Calculated properties

* gaseous HfCl2(OEt), name: dichloro(ethoxo)hafnium: binary-encounter-Bethe (BEB) theory on G0W0 levels//ωB97X-D3(BJ) (remark: not checked against measurements) total electron impact ionisation cross-section at 8 eV 0.112 Å², total electron impact ionisation cross-section at 10 eV 0.440 Å², total electron impact ionisation cross-section at 12 eV 0.826 Å², total electron impact ionisation cross-section at 15 eV 3.22 Å², total electron impact ionisation cross-section at 20 eV 7.59 Å², total electron impact ionisation cross-section at 30 eV 13.4 Å²
* zinc-blende AlAs, Be-H pair (Be(Al)–H(i)), charge 0, C3v symmetry, atom: the defect's Be, with 1 H and 3 As as neighbours: r2SCAN highest local vibrational mode (LVM) frequency with only this atom allowed to move 515 cm⁻¹, ν̃_E (intermediate-stiffness axis, all other atoms fixed) 514 cm⁻¹, ν̃_E (softest axis, all other atoms fixed) 304 cm⁻¹
* HfCp(NMe2)3 adsorbed on bare In0.5Ga0.5As(110), coverage 0.51 per nm², intact: r²SCAN+rVV10 (remark: the alloy is an ordered stand-in) E_def,surf 0.40 eV, adsorbate preparation energy 1.06 eV, adsorbate-surface interaction energy E_int at the adsorbed geometry -2.90 eV, ΔE_c,nl on adsorption (nonlocal dispersion term) -0.75 eV
* amorphous mixed oxide of indium, gallium and zinc in the atomic proportions 2:1:3, O atom (bonded to 2 In, 1 Ga and 1 Zn; 3.85 Å from the defect) at an O vacancy (charge +2; the missing O was bonded to 2 Ga and 1 Zn; nearest metals Ga at 1.4 Å, Zn at 2.2 Å, Ga at 2.5 Å, Zn at 2.7 Å and Zn at 2.8 Å): HSE06 on r²SCAN geometries (remark: such values missed their lab check; a learned potential made the glass; includes a lasting rearrangement of the glass) electric quadrupole coupling constant C_Q of the O-17 nucleus -2.76 MHz
* zinc- and tungsten-codoped wurtzite GaN, with 6.25% and 2.08% of cation sites occupied, respectively, stress-free, one quasi-random Ga44Zn3WN48 cell, lowest unconstrained path found for polarization reversal in 48 formula units: r²SCAN+rVV10 cell volume per cation at the saddle point 23.38 Å3, transition-state c/a ratio 1.645, theoretical bandgap energy (at the transition state) 1.80 eV
* rutile (TiO2), Tc-for-Ti substitution (TcTi), charge -2, spin 3/2, about Cs symmetry, nucleus: Ti with 6 O at 2.00 to 2.03 Å, 3.58 Å from the atom with the most spin: HSE06 (remark: hardly checked against measurements for such a metal; this charge is never the stable one; much of the isotropic part may be the PAW potential's error; the orbital term is left out, and may be large) ⁴⁷Ti isotropic hyperfine coupling constant 9.29 MHz
* hydroxylated monoclinic ZrO2(-111), with 4.5 bridging OH per nm², Hf atom (bonded to 4 N, and to 2 O of the surface) of intact adsorbed Hf(NMe2)4, coverage 0.75 per nm²: r²SCAN ΔSCF on r²SCAN+rVV10 geometries (remark: not checked against measurements; a bond of the surface opens; less sure for a transition metal in a compound) XPS chemical shift of Hf 4f7/2 with respect to Hf bonded to 4 N in TDMAHf vapor 0.26 eV, initial-state component of the Hf 4f7/2 CLS relative to Hf bonded to 4 N in gaseous TDMAH 1.31 eV, screening part of the Hf 4f7/2 shift with respect to Hf bonded to 4 N in gaseous Hf[N(CH3)2]4 -1.05 eV
* uncovered Ta(110) surface, reaction InMe3 → InMe2* + Me* (dissociative adsorption), 1.23 nm² cell: RPBE//r²SCAN+rVV10 (remark: r2SCAN+rVV10 missed its lab check on barriers) barrier height referenced to the adsorbed state 0.01 eV, transition-state energy relative to the separated reactants -0.91 eV, reverse activation barrier E_a(rev) 0.90 eV
* CuAu-ordered GaAlAs2, Mn at an interstitial site (Mn(i)), an ordered alloy, in the growth that favours it most, with chemical potentials relative to the elements of -0.37 eV for Mn: r²SCAN with HSE06 band edges (remark: a lower state may be missing; not checked against measurements) formation energy E_f of the defect with charge +2 for a Fermi level at the top of the valence band 0.16 eV, formation energy E_f of the defect with charge +1 for a Fermi level at the top of the valence band 1.23 eV, formation energy E_f of the defect with charge 0 for a Fermi level at the top of the valence band 2.86 eV, formation energy E_f of the defect with charge -1 for a Fermi level at the top of the valence band 5.03 eV, defect formation energy E^f for a mid-gap Fermi level 2.01 eV
* Rh(CH2CHCH2)(CO)2(ads) → Rh(CH2CHCH2)(CO)(ads) + CO(ads) on RhAl(110) (Al/Rh termination, Al precoverage 15.8 nm⁻²), 1.01 nm² cell: RPBE//rev-vdW-DF2 (remark: the surface itself rearranges; it binds differently on the clean surface) change in transition-state energy from the clean surface, with both energies relative to the gas 1.24 eV
* bixbyite In2O3, N at an interstitial site (N(i)), charge +3, no free-carrier scattering, 1e20 defects/cm³: HSE06 (partly with r²SCAN force constants) + T-matrix and Boltzmann transport (remark: the same calculation in r2SCAN missed its lab check on dopants that give free carriers; the defect's scattering is probably a little low; rough, as an atom is too loosely held to be harmonic) lattice thermal conductivity at 300 K with a boundary scattering length of 20 nm 3.13 W/mK, lattice thermal conductivity at 300 K with a boundary scattering length of 100 nm 4.73 W/mK, lattice thermal conductivity at 300 K with a boundary scattering length of 1000 nm 7.57 W/mK
* free-standing (11-20) La2O3 slab (hexagonal, P-3m1) comprising 8 cation layers, indexed on a 3.9 × 3.9 × 6.1 Å cell, with 4 H2O taken up on each face per 41 Å² cell: r²SCAN+rVV10 (remark: not checked against measurements) surface stress σ_s parallel to the 6.08 Å side of the cell (+ tensile, − compressive) -1.01 N/m, surface stress component perpendicular to the 6.08 Å axis (positive in tension) 0.11 N/m, magnitude of the surface shear stress along the 6.08 Å cell edge 0.08 N/m
* clean a-Al2O3 surface, etch step CHF3(g) → CF2 (near the surface, with no covalent bond to it) + F (on 1 Al) + H (on 1 O) (CHF3 breaking its C-F bond), 1.11 nm² cell: r²SCAN+rVV10 (remark: one patch of a glass that a learned potential made; other bonds change too; charges from the smooth valence density) net Bader charge on the atoms originating from the gas at the transition state -0.13 e
* V_Al near the interfaces of Si3N4 on polar-terminated Al0.25Ga0.75N, 1.4 Å into the Al0.25Ga0.75N from interface 2, the N face, (000-1), of Al0.25Ga0.75N against Si3N4, at a site bonded to 4 N, Fermi level at the VBM of Al0.25Ga0.75N, against fcc Al: HSE06 (remark: one site in one model; includes a wider rearrangement of the stack; not converged with the cell's size; a hybrid's energy for a metal is a doubtful reference; not checked against measurements) defect formation energy in charge state -2 12.38 eV, defect formation energy in charge state -3 14.70 eV
* uncovered (10-10) surface of hexagonal wurtzite-type ZnO, ordered monolayer of the carboxylic acid C8H8O2 (R-COOH → RCOO* + H*, R = benzyl, H* on a surface anion), 2.39 molecules per nm², 2 per cell: optB88-vdW on rev-vdW-DF2 geometries (remark: this kind of calculation missed its lab check; such changes were mostly too negative) work function change upon coating (vacuum level shift, no band bending) -1.14 eV
* reaction Mo(CH2CHCH2)Cp(CO)2* + O* → Mo(CH2CHCH2)Cp(CO)* + CO2* on Mo(111): r²SCAN+rVV10//rev-vdW-DF2 (remark: this method puts whole depositions too far uphill; an adsorbate's ring lies on the surface, and has nearly left its metal) reaction energy with each species adsorbed separately 0.05 eV
* cubic BN (F-43m) doped with Ge on 1.56% of the B sites (1.3×10²¹ cm⁻³), periodic array of neutral dopants, at the undoped r2SCAN lattice: r2SCAN (remark: not checked against measurements) spin-orbit correction to the Fermi energy measured from the conduction band minimum of the undoped host with rigid bands at the same electron density 0.000 eV
* bare β-Si3N4(0001), C atom (in C8H12Pt; bonded to 3 C) of reacted Pt(MeCp)Me3 (split into C9H15Pt (on N and Si) and H (on N)), coverage 0.67 per nm²: HSE06 ΔSCF on r²SCAN+rVV10 geometries (remark: not checked against measurements; the surface is metastable, as it has a lower form; other products may be lower; less sure, as electrons probably drifted into a level that the hole pulls down) core-level C 1s binding-energy shift (relative to C bonded to 3 C and Pt in gaseous Pt(MeCp)Me3) 0.07 eV
* hexagonal GaN (P63mc, No. 186), Be interstitial at a perfect basal screw dislocation, Burgers vector 1/3⟨11-20⟩, line along ⟨11-20⟩, core structure: shuffle set, in the middle of a six-membered ring, one defect per 12.7 Å of line: r2SCAN distance between Be and its closest neighboring atom at the core, charge +2 1.55 Å, Löwdin Q(Be), core site, charge state +2 1.61 e, distance r from the core center, most stable site, charge state +2 2.2 Å, excess Voronoi volume of its most stable site in the clean dislocation core, for charge state +2 0.4 %
* clean monoclinic HfO2(001), ordered monolayer of the carboxylic acid C13H10O2 (R-COOH → RCOO* + H*, R = biphenyl-4-yl, H* on a surface anion), 3.79 molecules per nm², 2 per cell: rev-vdW-DF2 (remark: this kind of calculation missed its lab check; such changes were mostly too negative; the surface may rebuild to a lower form; includes a rearrangement of the surface) work function change upon coating (vacuum level shift, no band bending) -2.45 eV
* 3C-SiC (F-43m), Cu on C's site, neutral, 3 unpaired electrons, 1e20 defects/cm³: PBEsol (partly with r²SCAN force constants) + T-matrix and Boltzmann transport (remark: the same calculation in r2SCAN missed its lab check; leaves out scattering by the defect's spin or reorientation; may not be converged in the phonon mesh; from a small supercell, whose images affect the defect strongly) suppression of the phonon thermal conductivity at 300 K 61 %, additional thermal resistivity at 300 K 3.3 m K/kW
* otherwise hydrogen-covered germanium (110) surface, reaction GeH3SiH3(g) → GeH3* + SiH3* (dissociative adsorption) at two bonded surface atoms (bare Ge and bare Ge), 1.36 nm² cell: HSE06-D3(BJ)//r²SCAN+rVV10 (remark: not checked against measurements; other bonds change too; the product isn't quite the equation's) reaction energy ΔE, separated reactants → product -0.74 eV
* hydroxylated bixbyite Y2O3(111) with 3.1×10¹⁴ cm⁻² bridging OH groups, reaction O-H* + Si2Cl6 → O-Si(SiCl3)Cl2* + HCl (first ligand exchange; SiCl3 = trichlorosilyl), 1.94 nm² cell: ωB97M-V//r²SCAN+rVV10 (remark: not checked against measurements) binding energy before reaction (negative if bound) -2.78 eV, reaction energy from separated reactants to separated products, best site found -1.36 eV
* gas-phase ligand exchange Rh(EtCp)(CO)2 + AlCl3 → RhCl(CO)2 + Al(EtCp)Cl2: PBE0-D3(BJ)//ωB97X-D3(BJ) (remark: not checked against measurements) Δ_rH(298 K) 139.2 kJ/mol
* Pt(111)/w-Al0.67Sc0.33N(0001)/Pt(111) capacitor in short circuit, 8 cation planes thick, ordered alloy with zigzag chains of the rarer cation, fcc Pt strained to fit the film, abrupt single-domain model, with Ta in place of the metal of the electrode's first plane at its top interface, polarized away from the top interface, planes counted from the interface that the polarization points away from: r²SCAN+rVV10 (remark: not checked against measurements; an electrode reconstructed) LDOS at E_F (cation plane 1) 0.041 per eV per cation, LDOS at E_F (cation plane 2) 0.0052 per eV per cation, LDOS at E_F (cation plane 3) 0.00051 per eV per cation, LDOS at E_F (cation plane 4) 6.8e-05 per eV per cation, LDOS at E_F (cation plane 5) 0.00023 per eV per cation, LDOS at E_F (cation plane 6) 0.00056 per eV per cation
* SiH3 adsorbed on Si-terminated tetragonal MoSi2(112) precovered with 3.6 (Cp) per nm², 1.65 nm² cell: RPBE//rev-vdW-DF2 (remark: the same calculation in rev-vdW-DF2 missed its lab check on clean surfaces; the layer rearranges into a higher form than its reference, and a lower one may exist; the search may have missed a lower arrangement of the layer) formation energy ΔE_f with respect to gaseous SiH4 and H2 0.48 eV
* indium at the (11-22)[1-100] symmetric tilt grain boundary in hcp ruthenium, substituting on the most open Ru site, one solute atom per 0.95 nm²: r2SCAN (remark: this method missed its lab check) segregation energy relative to a substitutional site in bulk Ru (negative = favorable segregation) -0.59 eV
* interstitial N at the coincidence interface of C54 TiSi2(001) with Si-terminated 3C-SiC(111), one solute atom per 0.59 nm², matched at 3:7 surface cells, rotated by 10.7°, SiC strained by 1.6% and 1%, with a the shortest axis and c the longest: PBEsol (remark: the same calculation in r2SCAN missed its lab check; an idealized interface, with no sites tried inside the SiC; may depend strongly on the coverage) Rice-Wang ΔW_sep per solute, solute retained on the cleaved TiSi2 surface (< 0 embrittling) -0.19 eV
* cubic Pt (Fm-3m, No. 225), Ar hopping between interstitial positions, at rest Ar takes a site of Pt and pushes that atom out, under 1 bar of Ar, as if the solution stayed dilute and no compound formed: r²SCAN+rVV10 + harmonic transition-state theory on rescaled r²SCAN geometries and vibrations (remark: not checked against measurements; run without spin, though r2SCAN would give the crystal moments; the small cell strains the interstitial, raising its energy; the small cell strains the saddle, raising its energy; the barrier differs much at the rougher settings that chose the path; reaching this path from the most stable site may cost more) log₁₀[Φ/(atoms m⁻¹ s⁻¹)] at 100 °C -139.4, log₁₀[Φ/(atoms m⁻¹ s⁻¹)] at 400 °C -70.4, log₁₀[Φ/(atoms m⁻¹ s⁻¹)] at 800 °C -38.4
* β2 phase of the otherwise clean GaAs(001)-(2×4) surface, reaction AsH3(g) + Cl* → AsH2* + HCl(g) (exchange with a surface group; the molecule's H atom bonds to the surface group's Cl atom, and the rest of the molecule stays on the surface) at a surface Ga atom at the trench's edge, a neighbouring As bears H, 2.55 nm² cell: HSE06-D3(BJ)//r²SCAN+rVV10 (remark: not checked against measurements) barrier height referenced to the adsorbed state 1.89 eV, transition-state energy relative to the separated reactants 0.97 eV, E_a,rev (from adsorbed products) 1.08 eV
* hydroxylated α-cristobalite SiO2(101) (single silanols, 4.9 OH/nm²), Si atom (in H5O3Si2; bonded to 3 H and Si) of the adsorbed product of the step O-SiH2(SiH3)* + O3 → O-SiH(SiH3)(OOOH)* (earlier: Si3H8 binds at O-H and loses SiH3 as SiH4), coverage 0.61 per nm²: r²SCAN ΔSCF on r²SCAN+rVV10 geometries (remark: its lab check passed, but had no case like this; the product may have lower forms) Si 2p3/2 binding energy (referenced to the vacuum level of the adsorbate-free surface, calibrated to one measured line) 105.99 eV, Si 2p3/2 CLS relative to the substrate component -2.66 eV, initial-state component of the Si 2p3/2 binding energy shift with respect to the substrate line -2.14 eV, core-hole screening contribution to the Si 2p3/2 BE shift relative to the substrate signal -0.52 eV
* product complex (PC) for the silylation HfF4(g) + SiHCl3(g) → Hf(SiCl3)F3(g) + HF(g), singlet: ωB97M-V//ωB97X-D3(BJ) (remark: not checked against measurements) enthalpy relative to the separated reactants at 298 K 151.9 kJ/mol